| Formula | Space group | System | Functional | Remark | Result |
|---|---|---|---|---|---|
| hexagonal In<sub>2</sub>Bi | P6<sub>3</sub>/mmc | r2SCAN structure | GGA-PBEsol | without dispersion, so weakly bound layers or chains may lie too far apart | product of bulk resistivity and electron mean free path for current along a, with constant mean free path 13.2 ×10⁻¹⁶ Ω m²; c-axis ρ₀λ figure of merit in the constant-mean-free-path approximation 12.7 ×10⁻¹⁶ Ω m²; ρ×λ figure of merit (constant mean free path, from the isotropic average of the conductivity tensor) 13.0 ×10⁻¹⁶ Ω m² |
| YMgIn | P-62m | r2SCAN structure | LAK | - | product of bulk resistivity and electron mean free path for current along a, with constant mean free path 127 ×10⁻¹⁶ Ω m²; c-axis ρ₀λ figure of merit in the constant-mean-free-path approximation 44.6 ×10⁻¹⁶ Ω m²; ρ×λ figure of merit (constant mean free path, from the isotropic average of the conductivity tensor) 78.6 ×10⁻¹⁶ Ω m² |
| L12 Zr<sub>3</sub>Al | - | - | LAK | not checked against measurements | product of bulk resistivity and electron mean free path, ρ₀λ, for constant mean free path 14.4 ×10⁻¹⁶ Ω m² |
| tetragonal LuNi<sub>2</sub>Ge<sub>2</sub> | I4/mmm | - | HSE | not checked against measurements | product of bulk resistivity and electron mean free path for current along a, with constant mean free path 12.4 ×10⁻¹⁶ Ω m²; c-axis ρ₀λ figure of merit in the constant-mean-free-path approximation 8.00 ×10⁻¹⁶ Ω m²; orientation-averaged ρ₀λ figure of merit in the constant-mean-free-path approximation 10.5 ×10⁻¹⁶ Ω m² |
| rutile iridium(IV) oxide | - | - | r2SCAN+SOC | not checked against measurements | product of bulk resistivity and electron mean free path for current along a, with constant mean free path 13.2 ×10⁻¹⁶ Ω m²; c-axis ρ₀λ figure of merit in the constant-mean-free-path approximation 17.9 ×10⁻¹⁶ Ω m²; orientation-averaged ρ₀λ figure of merit in the constant-mean-free-path approximation 14.5 ×10⁻¹⁶ Ω m² |
| cubic Ta<sub>3</sub>Sn | Pm-3n | r2SCAN structure | GGA-PBEsol | - | product of bulk resistivity and electron mean free path, ρ₀λ, for constant mean free path 10.4 ×10⁻¹⁶ Ω m² |
| hexagonal CaNi<sub>2</sub>Zn<sub>3</sub> | P6/mmm | r2SCAN structure | r²SCAN | - | product of bulk resistivity and electron mean free path for current along a, with constant mean free path 16.5 ×10⁻¹⁶ Ω m²; c-axis ρ₀λ figure of merit in the constant-mean-free-path approximation 8.15 ×10⁻¹⁶ Ω m²; ρ×λ figure of merit (constant mean free path, from the isotropic average of the conductivity tensor) 12.3 ×10⁻¹⁶ Ω m² |
| hexagonal LuAgPb | P-62m | r2SCAN structure | GGA-PBEsol | - | product of bulk resistivity and electron mean free path for current along a, with constant mean free path 114 ×10⁻¹⁶ Ω m²; c-axis ρ₀λ figure of merit in the constant-mean-free-path approximation 44.8 ×10⁻¹⁶ Ω m²; ρ×λ figure of merit (constant mean free path, from the isotropic average of the conductivity tensor) 75.3 ×10⁻¹⁶ Ω m² |
| hexagonal SnNb<sub>3</sub>S<sub>6</sub> | P6<sub>3</sub>22 | r2SCAN structure | r²SCAN | - | product of bulk resistivity and electron mean free path for current along a, with constant mean free path 25.8 ×10⁻¹⁶ Ω m²; c-axis ρ₀λ figure of merit in the constant-mean-free-path approximation 298 ×10⁻¹⁶ Ω m²; ρ×λ figure of merit (constant mean free path, from the isotropic average of the conductivity tensor) 37.0 ×10⁻¹⁶ Ω m² |
| hexagonal LaMgGa | P-62m | r2SCAN structure | r²SCAN | - | product of bulk resistivity and electron mean free path for current along a, with constant mean free path 192 ×10⁻¹⁶ Ω m²; c-axis ρ₀λ figure of merit in the constant-mean-free-path approximation 89.1 ×10⁻¹⁶ Ω m²; ρ×λ figure of merit (constant mean free path, from the isotropic average of the conductivity tensor) 138 ×10⁻¹⁶ Ω m² |
| anti-rutile dititanium nitride | - | - | HSE | not checked against measurements | product of bulk resistivity and electron mean free path for current along a, with constant mean free path 21.0 ×10⁻¹⁶ Ω m²; c-axis ρ₀λ figure of merit in the constant-mean-free-path approximation 7.29 ×10⁻¹⁶ Ω m²; orientation-averaged ρ₀λ figure of merit in the constant-mean-free-path approximation 12.9 ×10⁻¹⁶ Ω m² |
| LiIrB | Fddd | r2SCAN structure, axes a < b < c | GGA-PBEsol | - | product of bulk resistivity and electron mean free path for current along a, with constant mean free path 56.0 ×10⁻¹⁶ Ω m²; ρλ along the b axis at constant λ 42.3 ×10⁻¹⁶ Ω m²; c-axis ρ₀λ figure of merit in the constant-mean-free-path approximation 80.0 ×10⁻¹⁶ Ω m²; ρ×λ figure of merit (constant mean free path, from the isotropic average of the conductivity tensor) 55.6 ×10⁻¹⁶ Ω m² |
| orthorhombic RhBi<sub>3</sub> | Pnma | r2SCAN structure, axes b < a < c | r²SCAN | without dispersion, so weakly bound layers or chains may lie too far apart | product of bulk resistivity and electron mean free path for current along a, with constant mean free path 32.0 ×10⁻¹⁶ Ω m²; ρλ along the b axis at constant λ 15.3 ×10⁻¹⁶ Ω m²; c-axis ρ₀λ figure of merit in the constant-mean-free-path approximation 28.4 ×10⁻¹⁶ Ω m²; ρ×λ figure of merit (constant mean free path, from the isotropic average of the conductivity tensor) 22.8 ×10⁻¹⁶ Ω m² |
| orthorhombic LuNiGe<sub>3</sub> | Cmmm | r2SCAN structure, axes c < a < b | LAK | - | product of bulk resistivity and electron mean free path for current along a, with constant mean free path 15.4 ×10⁻¹⁶ Ω m²; ρλ along the b axis at constant λ 56.7 ×10⁻¹⁶ Ω m²; c-axis ρ₀λ figure of merit in the constant-mean-free-path approximation 16.3 ×10⁻¹⁶ Ω m²; ρ×λ figure of merit (constant mean free path, from the isotropic average of the conductivity tensor) 20.9 ×10⁻¹⁶ Ω m² |
| orthorhombic TaPd<sub>2</sub> | Immm | - | RPBE | not checked against measurements | product of bulk resistivity and electron mean free path for current along a, with constant mean free path 7.44 ×10⁻¹⁶ Ω m²; ρλ along the b axis at constant λ 8.44 ×10⁻¹⁶ Ω m²; c-axis ρ₀λ figure of merit in the constant-mean-free-path approximation 19.6 ×10⁻¹⁶ Ω m²; orientation-averaged ρ₀λ figure of merit in the constant-mean-free-path approximation 9.87 ×10⁻¹⁶ Ω m² |
| tetragonal Zr<sub>2</sub>Al | I4/mcm | - | GGA-PBEsol | not checked against measurements | product of bulk resistivity and electron mean free path for current along a, with constant mean free path 14.4 ×10⁻¹⁶ Ω m²; c-axis ρ₀λ figure of merit in the constant-mean-free-path approximation 9.16 ×10⁻¹⁶ Ω m²; orientation-averaged ρ₀λ figure of merit in the constant-mean-free-path approximation 12.1 ×10⁻¹⁶ Ω m² |
| orthorhombic Ca<sub>2</sub>Rh<sub>5</sub>B<sub>4</sub> | Fmmm | r2SCAN structure, axes a < b < c | r2SCAN+SOC | - | product of bulk resistivity and electron mean free path for current along a, with constant mean free path 18.2 ×10⁻¹⁶ Ω m²; ρλ along the b axis at constant λ 20.7 ×10⁻¹⁶ Ω m²; c-axis ρ₀λ figure of merit in the constant-mean-free-path approximation 16.8 ×10⁻¹⁶ Ω m²; ρ×λ figure of merit (constant mean free path, from the isotropic average of the conductivity tensor) 18.5 ×10⁻¹⁶ Ω m² |
| tetragonal BaMg<sub>4</sub>Si<sub>3</sub> | P4/mmm | r2SCAN structure | HSE | its Fermi surface is small, so slight doping could change this greatly | product of bulk resistivity and electron mean free path for current along a, with constant mean free path 134 ×10⁻¹⁶ Ω m²; c-axis ρ₀λ figure of merit in the constant-mean-free-path approximation 240 ×10⁻¹⁶ Ω m²; ρ×λ figure of merit (constant mean free path, from the isotropic average of the conductivity tensor) 157 ×10⁻¹⁶ Ω m² |
| hexagonal CaPt<sub>5</sub> | P6/mmm | - | TASK | not checked against measurements | product of bulk resistivity and electron mean free path for current along a, with constant mean free path 14.8 ×10⁻¹⁶ Ω m²; c-axis ρ₀λ figure of merit in the constant-mean-free-path approximation 8.56 ×10⁻¹⁶ Ω m²; orientation-averaged ρ₀λ figure of merit in the constant-mean-free-path approximation 11.9 ×10⁻¹⁶ Ω m² |
| B2 MgTl | - | r2SCAN structure | r²SCAN | - | product of bulk resistivity and electron mean free path, ρ₀λ, for constant mean free path 8.84 ×10⁻¹⁶ Ω m² |
| rock-salt lanthanum monoantimonide | Fm-3m | r2SCAN structure | r²SCAN | without dispersion, so weakly bound layers or chains may lie too far apart; its Fermi surface is small, so slight doping could change this greatly | product of bulk resistivity and electron mean free path, ρ₀λ, for constant mean free path 306 ×10⁻¹⁶ Ω m² |
| orthorhombic ScRuSi | Pnma | - | TASK | not checked against measurements | product of bulk resistivity and electron mean free path for current along a, with constant mean free path 24.6 ×10⁻¹⁶ Ω m²; ρλ along the b axis at constant λ 9.77 ×10⁻¹⁶ Ω m²; c-axis ρ₀λ figure of merit in the constant-mean-free-path approximation 13.1 ×10⁻¹⁶ Ω m²; orientation-averaged ρ₀λ figure of merit in the constant-mean-free-path approximation 13.7 ×10⁻¹⁶ Ω m² |
| orthorhombic Ca<sub>2</sub>MgPt<sub>2</sub> | Immm | r2SCAN structure, axes a < b < c | LAK | - | product of bulk resistivity and electron mean free path for current along a, with constant mean free path 13.0 ×10⁻¹⁶ Ω m²; ρλ along the b axis at constant λ 13.0 ×10⁻¹⁶ Ω m²; c-axis ρ₀λ figure of merit in the constant-mean-free-path approximation 20.0 ×10⁻¹⁶ Ω m²; ρ×λ figure of merit (constant mean free path, from the isotropic average of the conductivity tensor) 14.7 ×10⁻¹⁶ Ω m² |
| tetragonal silver monoxide (AgO) | P4<sub>2</sub>/mmc | r2SCAN structure | r²SCAN | - | product of bulk resistivity and electron mean free path for current along a, with constant mean free path 22.0 ×10⁻¹⁶ Ω m²; c-axis ρ₀λ figure of merit in the constant-mean-free-path approximation 12.6 ×10⁻¹⁶ Ω m²; ρ×λ figure of merit (constant mean free path, from the isotropic average of the conductivity tensor) 17.6 ×10⁻¹⁶ Ω m² |
| LaOs2Si2 | I4/mmm | - | RPBE | not checked against measurements | product of bulk resistivity and electron mean free path for current along a, with constant mean free path 20.5 ×10⁻¹⁶ Ω m²; c-axis ρ₀λ figure of merit in the constant-mean-free-path approximation 9.96 ×10⁻¹⁶ Ω m²; orientation-averaged ρ₀λ figure of merit in the constant-mean-free-path approximation 15.2 ×10⁻¹⁶ Ω m² |
| tetragonal MgHg<sub>2</sub> | I4/mmm | r2SCAN structure | LAK | - | product of bulk resistivity and electron mean free path for current along a, with constant mean free path 12.1 ×10⁻¹⁶ Ω m²; c-axis ρ₀λ figure of merit in the constant-mean-free-path approximation 16.7 ×10⁻¹⁶ Ω m²; ρ×λ figure of merit (constant mean free path, from the isotropic average of the conductivity tensor) 13.3 ×10⁻¹⁶ Ω m² |
| tetragonal pentaniobium trisilicide (Nb<sub>5</sub>Si<sub>3</sub>) | I4/mcm | r2SCAN structure | LAK | - | product of bulk resistivity and electron mean free path for current along a, with constant mean free path 18.2 ×10⁻¹⁶ Ω m²; c-axis ρ₀λ figure of merit in the constant-mean-free-path approximation 16.9 ×10⁻¹⁶ Ω m²; ρ×λ figure of merit (constant mean free path, from the isotropic average of the conductivity tensor) 17.8 ×10⁻¹⁶ Ω m² |
| cubic Ru<sub>9</sub>Zn<sub>7</sub>Sb<sub>8</sub> | Fm-3m | r2SCAN structure | GGA-PBEsol | - | product of bulk resistivity and electron mean free path, ρ₀λ, for constant mean free path 37.1 ×10⁻¹⁶ Ω m² |
| monoclinic Rb<sub>3</sub>Cu<sub>8</sub>Se<sub>6</sub> | C2/m | r2SCAN structure, axes b < c < a | r²SCAN | - | ρ×λ figure of merit (constant mean free path, from the isotropic average of the conductivity tensor) 54.3 ×10⁻¹⁶ Ω m² |
| tetragonal RbCu<sub>4</sub>Se<sub>3</sub> | P4/mmm | r2SCAN structure | LAK | - | product of bulk resistivity and electron mean free path for current along a, with constant mean free path 24.4 ×10⁻¹⁶ Ω m²; c-axis ρ₀λ figure of merit in the constant-mean-free-path approximation 124 ×10⁻¹⁶ Ω m²; ρ×λ figure of merit (constant mean free path, from the isotropic average of the conductivity tensor) 33.3 ×10⁻¹⁶ Ω m² |
| hcp Ru | P63/mmc | - | r2SCAN (VASP) | not checked against measurements | product of bulk resistivity and electron mean free path for current along a, with constant mean free path 5.17 ×10⁻¹⁶ Ω m²; c-axis ρ₀λ figure of merit in the constant-mean-free-path approximation 3.83 ×10⁻¹⁶ Ω m²; orientation-averaged ρ₀λ figure of merit in the constant-mean-free-path approximation 4.63 ×10⁻¹⁶ Ω m² |
| orthorhombic Nb<sub>5</sub>Ga<sub>13</sub> | Cmmm | r2SCAN structure, axes c < a < b | HSE | - | product of bulk resistivity and electron mean free path for current along a, with constant mean free path 27.4 ×10⁻¹⁶ Ω m²; ρλ along the b axis at constant λ 48.8 ×10⁻¹⁶ Ω m²; c-axis ρ₀λ figure of merit in the constant-mean-free-path approximation 20.6 ×10⁻¹⁶ Ω m²; ρ×λ figure of merit (constant mean free path, from the isotropic average of the conductivity tensor) 28.4 ×10⁻¹⁶ Ω m² |